Computed values

We ran ωB97M-V//ωB97X-D3(BJ) on the gas-phase ligand exchange TaH3Cp2 + SiH2Cl2 → TaH2Cp2Cl + SiH3Cl (remark: not checked against measurements) and found that its enthalpy of reaction at 298 K is 9.5 kJ mol⁻¹, its ΔG_rxn (100 °C, 1 bar) is 9.6 kJ mol⁻¹, its ΔG_rxn (200 °C, 1 bar) is 9.8 kJ mol⁻¹, its ΔG_rxn (300 °C, 1 bar) is 10.1 kJ mol⁻¹ and its ΔG_rxn (400 °C, 1 bar) is 10.3 kJ mol⁻¹. We ran ωB97M-V//ωB97X-D3(BJ) on the gas-phase ligand exchange Ni(CH2CHCH2)Cp + BCl3 → NiCpCl + BCl2CH2CHCH2 (remark: not checked against measurements) and found that its enthalpy of reaction at 298 K is -16.5 kJ mol⁻¹, its ΔG_rxn (100 °C, 1 bar) is -32.1 kJ mol⁻¹, its ΔG_rxn (200 °C, 1 bar) is -35.3 kJ mol⁻¹, its ΔG_rxn (300 °C, 1 bar) is -38.3 kJ mol⁻¹ and its ΔG_rxn (400 °C, 1 bar) is -41.1 kJ mol⁻¹. We ran r2SCAN-D4//ωB97X-D3(BJ) on the gas-phase protolysis Ir(CH2CHCHCH2)Cp + HCOOH → Ir(CH2CHCHCH2)(HCOO) + CpH (remark: the same calculation in ωB97M-V missed its lab check on transition metals' reaction enthalpies) and found that its enthalpy of reaction at 298 K is 107.5 kJ mol⁻¹. We ran PW6B95-D3(BJ)//ωB97X-D3(BJ) on the gas-phase reaction Hf(MeCp)2(CH3)2 + Si(OH)(CH3)(OSiH3)2 → Hf(OSi(CH3)(OSiH3)2)(MeCp)2(CH3) + CH4 (second reactant: a molecular model of a silanol beside a methyl; surface modeled: a low-k organosilicate) (remark: not checked against measurements) and found that its enthalpy of reaction at 298 K is -220.1 kJ mol⁻¹. We ran CCSD(T)//ωB97X-D3(BJ) on the ligand-exchange pathway from MoH₂(O)Cl₂ + SiH₄ to MoH₃(O)Cl + SiH₃Cl in the gas phase (remark: not checked against measurements) and found that its enthalpy of reaction at 298 K is 1.1 kJ mol⁻¹. We ran PW6B95-D3(BJ)//ωB97X-D3(BJ) on the gas-phase proton-transfer reaction WOCl₃F + HF → WOCl₂F₂ + HCl (remark: the same calculation in ωB97M-V missed its lab check on transition metals' reaction enthalpies) and found that its enthalpy of reaction at 298 K is -23.0 kJ mol⁻¹. We ran PBE0-D3(BJ)//ωB97X-D3(BJ) on the gas-phase protolysis RhCl3F3 + HCl → RhCl4F2 + HF (remark: the same calculation in ωB97M-V missed its lab check on transition metals' reaction enthalpies; a ground state's spin is unsure; a species has a lower, rearranged form) and found that its enthalpy of reaction at 298 K is -66.7 kJ mol⁻¹. We ran PBE0-D3(BJ)//ωB97X-D3(BJ) on the gas-phase proton-transfer reaction HfCl₃F + HCl → HfCl₄ + HF (remark: the same calculation in ωB97M-V missed its lab check on transition metals' reaction enthalpies) and found that its enthalpy of reaction at 298 K is 18.2 kJ mol⁻¹. We ran ωB97M-V//ωB97X-D3(BJ) on the ligand-exchange pathway from AlH(C₂H₅)₂ + BH₃ to AlH₂(C₂H₅) + BH₂CH₂CH₃ in the gas phase (remark: not checked against measurements) and found that its enthalpy of reaction at 298 K is -21.5 kJ mol⁻¹, its ΔG_rxn (100 °C, 1 bar) is -32.6 kJ mol⁻¹, its ΔG_rxn (200 °C, 1 bar) is -36.2 kJ mol⁻¹, its ΔG_rxn (300 °C, 1 bar) is -39.8 kJ mol⁻¹ and its ΔG_rxn (400 °C, 1 bar) is -43.5 kJ mol⁻¹. When the gas-phase protolysis Ru(MeCp)2 + HCOOH → Ru(HCOO)(MeCp) + MeCpH (MeCpH: 1-methylcyclopentadiene) is calculated with r2SCAN-D4//ωB97X-D3(BJ) (remark: the same calculation in ωB97M-V missed its lab check on transition metals' reaction enthalpies), the enthalpy of reaction at 298 K is 184.8 kJ mol⁻¹. We ran PW6B95-D3(BJ)//ωB97X-D3(BJ) on the gas-phase ligand exchange Nb((CH3)3CN)(N(CH3)2)3 + Zn(C2H5)2 → Nb((CH3)3CN)(N(CH3)2)2(C2H5) + Zn(N(CH3)2)(C2H5) (remark: not checked against measurements) and found that its enthalpy of reaction at 298 K is 64.6 kJ mol⁻¹. When the gas-phase ligand exchange Ir(acac)3 + BH3 → IrH(acac)2 + BH2OC(CH3)(CHC(CH3)(O)) (acac: acetylacetonate) is calculated with PBE0-D3(BJ)//ωB97X-D3(BJ) (remark: not checked against measurements), the enthalpy of reaction at 298 K is -110.5 kJ mol⁻¹. When the reaction HfI₄(g) + SiH₂Cl₂(g) → Hf(SiHCl₂)I₃(g) + HI(g) is calculated with r2SCAN-D4//ωB97X-D3(BJ) (remark: not checked against measurements; an atom bridges the metal and another atom in the product), the enthalpy of reaction at 298 K is 179.8 kJ mol⁻¹. When the formation of IrH(CH₃)Cl(CO)₂ from IrCl(CO)₂ and CH₄ by gas-phase oxidative addition is calculated with PBE0-D3(BJ)//ωB97X-D3(BJ) (remark: the same calculation in ωB97M-V missed its lab check on transition metals' reaction enthalpies), the enthalpy of reaction at 298 K is 0.7 kJ mol⁻¹. When the reaction Sb(N(CH₃)₂)3(g) + SiH₄(g) → Sb(N(CH₃)₂)2(SiH₃)(g) + HN(CH₃)₂(g) is calculated with r2SCAN-D4//ωB97X-D3(BJ) (remark: not checked against measurements), the enthalpy of reaction at 298 K is 3.8 kJ mol⁻¹. We ran PW6B95-D3(BJ)//ωB97X-D3(BJ) on the ligand-exchange pathway from RuHF₄ + SiH₄ to RuH₂F₃ + SiH₃F in the gas phase (remark: not checked against measurements; a species has a lower, rearranged form; a species is a high-lying doublet, not what would really form) and found that its enthalpy of reaction at 298 K is -30.9 kJ mol⁻¹. When the gas-phase abstraction by NH₂ from Al(CH₃CH(CH₃)O)(CH₃)₂, giving Al(CH₃CH(CH₂)O)(CH₃)₂ + NH₃ is calculated with CCSD(T)//ωB97X-D3(BJ), the enthalpy of reaction at 298 K is -16.7 kJ mol⁻¹. We ran r2SCAN-D4//ωB97X-D3(BJ) on the ligand-exchange pathway from Sn(CH₃)₄ + SiCl(CH₃)₃ to Sn(CH₃)₃Cl + Si(CH₃)₄ in the gas phase (remark: not checked against measurements) and found that its enthalpy of reaction at 298 K is -19.0 kJ mol⁻¹. We ran PW6B95-D3(BJ)//ωB97X-D3(BJ) on the gas-phase protolysis SnH2Cl2 + H2 → SnH3Cl + HCl and found that its enthalpy of reaction at 298 K is 74.8 kJ mol⁻¹. When the gas-phase oxidative addition Rh(EtCp)(CO) + CH3CH2I → Rh(C2H5)(EtCp)I(CO) is calculated with PW6B95-D3(BJ)//ωB97X-D3(BJ) (remark: the same calculation in ωB97M-V missed its lab check on transition metals' reaction enthalpies), the enthalpy of reaction at 298 K is -194.1 kJ mol⁻¹. We ran PBE0-D3(BJ)//ωB97X-D3(BJ) on the gas-phase proton-transfer reaction Ta(OH)₂Br₃ + H₂O → Ta(OH)₃Br₂ + HBr (remark: the same calculation in ωB97M-V missed its lab check on transition metals' reaction enthalpies) and found that its enthalpy of reaction at 298 K is 4.6 kJ mol⁻¹. We ran r2SCAN-D4//ωB97X-D3(BJ) on the formation of RhH(SH)Cl(CO)₂ from RhCl(CO)₂ and H₂S by gas-phase oxidative addition (remark: the same calculation in ωB97M-V missed its lab check on transition metals' reaction enthalpies) and found that its enthalpy of reaction at 298 K is -58.9 kJ mol⁻¹. When the ligand-exchange pathway from TaH₂I₃ + BH₃ to TaH₃I₂ + BH₂I in the gas phase is calculated with r2SCAN-D4//ωB97X-D3(BJ) (remark: not checked against measurements), the enthalpy of reaction at 298 K is 83.0 kJ mol⁻¹. When the gas-phase insertion W(CH3)6 + SiH2 → W(SiH2CH3)(CH3)5 is calculated with PW6B95-D3(BJ)//ωB97X-D3(BJ) (remark: the same calculation in ωB97M-V missed its lab check on transition metals' reaction enthalpies), the enthalpy of reaction at 298 K is -288.9 kJ mol⁻¹.